## non-crystalline InGaZnO₄ formed by cooling at 270 kelvin per picosecond, Zn atom (neighbours O at 1.88, 1.95 and 1.97 Å; nearest metal Ga at 2.98 Å; 1.95 Å from the defect) at an O vacancy (charge +1; the missing O was bonded to 2 In and 1 Zn; nearest metals Zn at 1.9 Å, In at 2.2 Å, In at 2.5 Å, Zn at 2.8 Å and Zn at 3.1 Å)
LAK on r²SCAN geometries results
remark: a learned potential made the glass; this form is never the stable one in HSE06
net s spin on the atom (in its PAW sphere): 0.026 electrons
net p spin on the atom (in its PAW sphere): 0.032 electrons
net d spin on the atom (in its PAW sphere): 0.008 electrons

## non-crystalline Ga₂O₃, O atom (neighbours Ga at 1.85 Å (which has 4 O), Ga at 1.88 Å (5 O), Ga at 2.12 Å (6 O); 2.18 Å from the defect) at an O vacancy (charge +1; the missing O was bonded to 4 Ga; nearest metals Ga at 1.7 Å, Ga at 2.1 Å, Ga at 2.2 Å, Ga at 2.3 Å and Ga at 3.3 Å)
r²SCAN results
remark: a learned potential made the glass; this form is never the stable one in HSE06
net s spin on the atom (in its PAW sphere): 0.008 electrons
net p spin on the atom (in its PAW sphere): 0.059 electrons

## amorphous In-Ga-Zn oxide (In:Ga:Zn = 1:2:1), H atom (neighbours Ga at 1.61 Å (which has 3 O); nearest O at 2.55 and 2.64 Å) at an O vacancy holding one H (charge 0; as H on metal; the missing O was bonded to 1 In and 2 Ga; nearest metals Ga at 1.9 Å, In at 2.6 Å, Ga at 2.7 Å, In at 3.0 Å and In at 3.6 Å)
LAK on r²SCAN geometries results
remark: a learned potential made the glass; this form is never the stable one in HSE06
net s spin on the atom (in its PAW sphere): 0.007 electrons

## a-Ga-Zn-O (cation ratio Ga:Zn = 1:1), Zn atom (neighbours O at 1.97, 2.00, 2.09, 2.10 and 2.12 Å; nearest metal Ga at 2.88 Å; 4.78 Å from the defect) at an O vacancy (charge +1; the missing O was bonded to 2 Ga and 1 Zn; nearest metals Ga at 1.9 Å, Zn at 2.2 Å, Ga at 2.9 Å, Ga at 3.0 Å and Ga at 3.6 Å)
LAK on r²SCAN geometries results
remark: a learned potential made the glass; this form is never the stable one in HSE06
net s spin on the atom (in its PAW sphere): 0.002 electrons
net p spin on the atom (in its PAW sphere): 0.002 electrons
net d spin on the atom (in its PAW sphere): 0.008 electrons

## amorphous 1:3:2 indium-gallium-zinc oxide, Zn atom (neighbours O at 1.91, 1.99, 2.04 and 2.15 Å; H at 1.71 Å; nearest metal Ga at 2.98 Å; 1.71 Å from the defect) at interstitial H (charge 0; as H on metal; nearest metals Zn at 1.7 Å, Zn at 1.9 Å, Zn at 2.7 Å, In at 2.8 Å and Zn at 2.8 Å)
HSE06 on r²SCAN geometries results
remark: a learned potential made the glass; this form is never the stable one in HSE06
net s spin on the atom (in its PAW sphere): 0.000 electrons
net p spin on the atom (in its PAW sphere): 0.006 electrons
net d spin on the atom (in its PAW sphere): 0.067 electrons

## a-Ga-Zn-O (cation ratio Ga:Zn = 5:1), Ga atom (neighbours O at 1.80, 1.83 and 1.89 Å; nearest metal Ga at 2.74 Å; 1.8 Å from the defect) with the most spin in its sphere at an O vacancy holding one H (charge 0; as H on metal; the missing O was bonded to 3 Ga; nearest metals Ga at 1.6 Å, Ga at 1.8 Å, Ga at 2.0 Å, Ga at 3.5 Å and Ga at 3.5 Å)
LAK on r²SCAN geometries results
remark: a learned potential made the glass; the structure isn't a minimum in HSE06; this form is never the stable one in HSE06
net s spin on the atom (in its PAW sphere): 0.080 electrons
net p spin on the atom (in its PAW sphere): 0.108 electrons
net d spin on the atom (in its PAW sphere): 0.010 electrons

## amorphous In-Ga-Zn oxide (In:Ga:Zn = 1:1:2), In atom (neighbours O at 2.04, 2.10, 2.11 and 2.19 Å; H at 1.85 Å; nearest metal Zn at 2.91 Å; 1.85 Å from the defect) at interstitial H (charge 0; as H on metal; nearest metals Zn at 1.7 Å, In at 1.8 Å, Zn at 2.7 Å, Ga at 3.3 Å and In at 3.4 Å)
HSE06 on r²SCAN geometries results
remark: a learned potential made the glass; the structure isn't a minimum in HSE06; this form is never the stable one in HSE06
net s spin on the atom (in its PAW sphere): -0.008 electrons
net p spin on the atom (in its PAW sphere): 0.010 electrons
net d spin on the atom (in its PAW sphere): 0.018 electrons

## amorphous 4:2:3 indium-gallium-zinc oxide, In atom (neighbours O at 2.05, 2.08, 2.11, 2.20 and 2.22 Å; H at 2.18 Å; nearest metal Ga at 3.23 Å; 2.18 Å from the defect) at interstitial H (charge 0; as H on metal; nearest metals In at 2.0 Å, In at 2.2 Å, Ga at 2.3 Å, In at 2.5 Å and In at 3.3 Å)
HSE06 on r²SCAN geometries results
remark: a learned potential made the glass; this form is never the stable one in HSE06
net s spin on the atom (in its PAW sphere): -0.007 electrons
net p spin on the atom (in its PAW sphere): -0.007 electrons
net d spin on the atom (in its PAW sphere): 0.002 electrons

## amorphous In-Ga-Zn oxide (In:Ga:Zn = 1:4:1), O atom (neighbours Ga at 1.81 Å (which has 3 O), Ga at 1.88 Å (4 O), In at 2.19 Å (5 O); 2.78 Å from the defect) at an O vacancy (charge +1; the missing O was bonded to 3 Ga; nearest metals Ga at 1.7 Å, Ga at 2.1 Å, Ga at 2.4 Å, Ga at 3.4 Å and In at 3.6 Å)
LAK on r²SCAN geometries results
remark: a learned potential made the glass; this form is never the stable one in HSE06
net s spin on the atom (in its PAW sphere): 0.005 electrons
net p spin on the atom (in its PAW sphere): 0.069 electrons

## a-In-Ga-O (cation ratio In:Ga = 1:2), In atom (neighbours O at 2.11, 2.12, 2.12 and 2.30 Å; nearest metal Ga at 2.88 Å; 3.34 Å from the defect) at an O vacancy holding one H (charge 0; as H on metal; the missing O was bonded to 1 In and 2 Ga; nearest metals Ga at 1.6 Å, Ga at 1.7 Å, In at 2.9 Å, Ga at 3.1 Å and Ga at 3.2 Å)
r²SCAN results
remark: a learned potential made the glass; this form is never the stable one in HSE06
net s spin on the atom (in its PAW sphere): 0.043 electrons
net p spin on the atom (in its PAW sphere): 0.051 electrons
net d spin on the atom (in its PAW sphere): 0.017 electrons

## a-Ga-Zn-O (cation ratio Ga:Zn = 2:1), O atom (neighbours Ga at 1.80 Å (which has 3 O), Ga at 1.87 Å (4 O), Ga at 2.05 Å (5 O); 5.49 Å from the defect) at an O vacancy holding one H (charge 0; as H on metal; the missing O was bonded to 2 Ga and 1 Zn; nearest metals Zn at 1.6 Å, Ga at 1.9 Å, Ga at 2.2 Å, Zn at 3.3 Å and Zn at 3.6 Å)
r²SCAN results
remark: a learned potential made the glass; this form is never the stable one in HSE06
net s spin on the atom (in its PAW sphere): 0.004 electrons
net p spin on the atom (in its PAW sphere): 0.061 electrons

## amorphous 5:1:6 indium-gallium-zinc oxide, H atom (neighbours In at 1.78 Å (which has 4 O); nearest O at 2.45 and 2.47 Å) at an O vacancy holding one H (charge 0; as H on metal; the missing O was bonded to 2 In and 2 Zn; nearest metals In at 2.0 Å, Zn at 2.0 Å, In at 2.2 Å, Zn at 2.7 Å and Ga at 3.6 Å)
r²SCAN results
remark: a learned potential made the glass; this form is never the stable one in HSE06
net s spin on the atom (in its PAW sphere): 0.018 electrons